vdW-DF-C09 gives the (110) face of Al5Cu4Rh [P4/m, no. 83] (t_film = 9.3 Å) (remark: doubtful: it includes the strain energy of another functional's geometry) a surface energy of 2.03 J/m². PBEsol predicts that P on the As site (9-fold site) in As4CaPd6 [P-6m2, no. 187] (1 in every 12 substituted) has a substitution energy of -0.33 eV. HSE06 gives Cl substituting for Se (site 1 of 2) in ε-InSe [P-6m2] (1 in 16) a calculated gap between filled and empty levels of 0.000 eV. PBEsol+DMFT gives the (10-10) face of Al3Mg3RhSi2 [P-62m, no. 189] (t_film = 5.8 Å) a largest lasting moment of a d shell in the paramagnet of 0.024 μB, a largest instantaneous moment of a d shell of 1.042 μB and a mass enhancement of the quasiparticles of 1.006. PBEsol predicts that ordered NaTaSe0.5S1.5 [P3m1, no. 156] has an electron effective mass of 0.48 electron masses. r2SCAN predicts that the (100) face of Au2CaSi2 [I4/mmm, no. 139] (t_film = 10.8 Å) has a mean distance to the nearest neighbour of 2.572 Å, a distance between the film's outermost nuclei of 8.943 Å and a shortest distance between two atoms of 2.290 Å. vdW-DF2 predicts that Bi on the Zn site (site 3 of 4) in BeTe5Zn4 [R3m, no. 160] (1 in every 16 substituted) (remark: doubtful: it includes the strain energy of another functional's geometry) has a substitution energy of 2.59 eV. HSE06 predicts that a neutral Nb vacancy (site 2 of 5) in Nb14SnTa [P4/mmm, no. 123] (periodic cell with 32 atoms) has a density of states within about 0.4 eV of the Fermi level of 0.834 states/eV per atom.